We ran PET-OMAD-S (machine-learned potential) on Co2ZrSi6 (P-3m1) and found that its V/N is 14.3 Å³ per atom.